Simulation summary

## amorphous TiO₂ surface bearing 4.1 OH groups per nm², HfCl4 adsorbed on a full inhibitor layer of acetylacetone (enol) (bound by Hacac + OH* → C5H7O2* + H2O; 2.0 per nm²), 1.46 nm² cell
optB88-vdW//r²SCAN+rVV10 results
remark: not checked against measurements; one patch of a glass that a learned potential made
molecular adsorption energy, E(surface + molecule) − E(surface) − E(molecule): -1.92 eV

## CH₃C(C)C(CH₃)CHO* → CH₃C(C)C(CH₃)CO* + H* on Ru(101̄5)
harmonic transition-state theory on optB88-vdW//rev-vdW-DF2 results
remark: the same calculation in rev-vdW-DF2 missed its lab check on barriers
log10 of the forward rate coefficient in s⁻¹ at 200 °C: 7.7
log10 of the forward rate coefficient in s⁻¹ at 300 °C: 8.7
log10 of the forward rate coefficient in s⁻¹ at 400 °C: 9.4
lg(k_rev/s⁻¹) at 300 °C, site-normalised, unit coverages: 4.1

## Co (0001), bare, inhibitor layer of butanal (bound by butanal → C4H7O* + ½ H2), 1.47 nm² cell
RPBE//r²SCAN+rVV10 results
remark: r2SCAN+rVV10 missed its lab check on layers' densities and losses
saturation coverage θ_sat (filled until no sites remain or further molecules gain over 0.6 eV less than the first): 4.8 molecules per nm²

## low-k organosilicate glass (SiCOH) with a 2:3 CH3:Si ratio (Si₂₇C₁₈O₄₅H₅₄ supercell), one CO molecule, at one cell's lowest site, centred 2.84 Å from the nearest atom of the undisturbed glass, closest contact O to H 2.72 Å
r²SCAN on r²SCAN+rVV10 geometries results
remark: not checked against measurements; the glass is a bond-switching model
incorporation energy relative to the isolated gas species (negative if bound): -0.07 eV

## Zn(Me-amd) adsorbed on Rh(111), Me-amd: N,N'-dimethylacetamidinate
rev-vdW-DF2 results
remark: this method missed its lab check
ΔE_form (ref. Zn(s), CH₄(g), NH₃(g), H₂(g)): 2.63 eV

## Al-doped rocksalt Ga₀.₇₅Sc₀.₂₅N with 50% of the cation sites substituted, stress-free, one quasi-random Al24Sc12Ga12N48 cell
r²SCAN+rVV10 results
unit-cell volume per cation site: 18.67 Å3

## polar orthorhombic HfO₂ with Ce substituting for 6.25% of the cations, stress-free, one quasi-random Hf30Ce2O64 cell, uniform polarization reversal through the tetragonal structure
HSE06 on r²SCAN+rVV10 geometries results
remark: not checked against measurements
ΔEsw (switching barrier): 67.4 meV per formula unit

## In-substituted AlN in the layered hexagonal phase, kept flat, with In at 8.33% cation-site occupancy, stress-free, one quasi-random Al44In4N48 cell
DFT-LDA results
remark: the same calculation in HSE06 missed its lab check
computed VBM–CBM gap (counting any defect levels): 2.93 eV

## Al/F co-substituted rutile TiO₂ (1 Ti-site Al and 1 O-site F per 8 f.u.), lowest arrangement found, (001) film at +2% biaxial strain, space group Cm, the ideal rutile cell's axes a ≤ b, single domain at 0 K and fixed strain
r²SCAN+rVV10 with PBEsol's Born charges and ε∞ results
remark: this method missed its lab check; the cell is polar, so this may be a frozen ferroelectric's response; undoped rutile TiO2 comes out much too soft
cross-plane relative permittivity εr from the D–E chord between ±1 MV/cm: 133
through-thickness polarization induced by a 1 MV/cm field (polarity with the weaker response): 10.21 μC cm⁻²
out-of-plane energy storage density at 1 MV/cm (stiffer polarity): 4.63 J/cm³

## amorphous In-Zn-O with In:Zn = 2:1, H atom (of a hydroxyl; nearest O at 0.980 and 2.07 Å; its O has Zn at 2.14 Å (which has 5 O), In at 2.17 Å (6 O), In at 2.22 Å (6 O)) at interstitial H (charge +1; as a hydroxyl; nearest metals In at 2.6 Å, In at 2.6 Å, Zn at 2.7 Å, Zn at 2.8 Å and Zn at 3.0 Å)
r²SCAN results
remark: such values missed their lab check, which had only other elements; a learned potential made the glass; includes a lasting rearrangement of the glass
²H C_Q: 0.251 MHz
electric-field-gradient (EFG) asymmetry η: 0.05

## ordered Hf₀.₅Zr₀.₅O₂ [Pc], migration of the Zn interstitial, an ordered alloy, path: the lowest for long-range travel along one line, charge +2
HSE results
remark: not checked against measurements
activation barrier for hopping: 1.71 eV

## amorphous In2O3, In atom (bonded to 5 O; 2.82 Å from the defect) at interstitial H (charge -1; as H on metal; nearest metals In at 2.0 Å, In at 2.0 Å, In at 2.6 Å, In at 2.8 Å and In at 3.4 Å)
LAK on r²SCAN geometries results
remark: such values missed their lab check, which had only other elements; a learned potential made the glass; usually not the lowest form at this charge
QCC C_Q for In-115: -291 MHz